Calculated properties

1. Au (space group Fm-3m), N migration by the interstitial mechanism, under 1 bar of N2, as if the solution stayed dilute and no compound formed: RPBE + harmonic transition-state theory on rescaled r²SCAN geometries and vibrations (remark: the same calculation in r2SCAN missed its lab check on diffusivities) log10 of the permeability in atoms/(m s) (100 °C) -44.9, log10 of the permeability in atoms/(m s) (400 °C) -16.7, log10 of the permeability in atoms/(m s) (800 °C) -3.5